Calculated properties

gas-phase atomization of CCl to C + Cl by ωB97M-V//ωB97X-D3(BJ) (remark: not checked against measurements) → bond dissociation energy at 0 K 4.19 eV